Compound & Symmetry & measured & Theory & Shear modulus G [GPa] & Young's modulus E [GPa] \\
\hline
Cs2AgCu2Fe2TaSe8 & P2 & - & r²SCAN & 12 & 30 \\
filled skutterudite NaFe4Sb12 & - & - & r²SCAN & 51 & 123 \\
rock-salt CrN & Fm-3m & Young's modulus = 400 GPa (298 K) & r²SCAN & 194 & 468 \\
Fe2GeO5 & P-1 & - & r2SCAN+U & 75 & 191 \\
TcTe2O6 & No. 100 & - & r²SCAN & 43 & 106 \\
MnCoAl2 & No. 139 & - & r²SCAN & 83 & 208 \\
NiCO3·5H2O & No. 2 & - & r2SCAN+rVV10 & 15 & 41 \\
CaMo2O4 & No. 227 & - & r2SCAN+U & 25 & 72 \\
YRhHgZn3 & No. 160 & - & r²SCAN & 51 & 132 \\
MnTaN & No. 129 & - & r²SCAN & 104 & 266 \\
Cs6CdBr6Cl2 & No. 225 & - & r2SCAN+rVV10 & 6 & 16 \\
AgAlI4 & No. 82 & - & r²SCAN & 5 & 12 \\
MoSiC2 & No. 186 & - & r²SCAN & 170 & 422 \\
AgSbTe & P3m1 & - & r2SCAN+rVV10 & 13 & 36 \\
Os2Si & P63/mmc & - & r²SCAN & 155 & 401 \\
Y3NTe3 & No. 44 & - & r2SCAN+rVV10 & 13 & 35 \\
Li4Lu7HfTa4O23N & P1 & - & r²SCAN & 67 & 174 \\
Zn7Fe22O40 & P1 & - & r2SCAN+U & 71 & 189 \\
ZrWOs & No. 74 & - & r²SCAN & 85 & 229 \\
BaNdV2O6 & No. 123 & - & r²SCAN & 106 & 268 \\
2H-tungsten ditelluride & - & WTe2 (Pmn21): Young's modulus = 149.1 GPa (monolayer) & r2SCAN+rVV10 & 32 & 77 \\
Li5Al2CrNb2O10 & No. 166 & - & r²SCAN & 106 & 259 \\
ScBeCH & No. 186 & - & r²SCAN & 124 & 289 \\
brunogeierite (iron orthogermanate) & - & - & r2SCAN+U & 65 & 174 \\
Sr3AgOsO6 & No. 167 & - & r²SCAN & 52 & 135 \\
TaSb2 & C2/m & - & r²SCAN & 79 & 190 \\
barium monoferrite (BaFe2S4) & I4/m & - & r²SCAN & 17 & 42 \\
SrNi3B3 & No. 2 & - & r²SCAN & 49 & 129 \\
ZrIrBi & F-43m & - & r²SCAN & 63 & 165 \\
Sr8Co3MnGa4As4O12 & No. 111 & - & GGA-PBEsol & 61 & 152 \\
Zr2Nb4Fe7 & No. 166 & - & r²SCAN & 83 & 211 \\
OsReCN3 & No. 4 & - & r²SCAN & 237 & 588 \\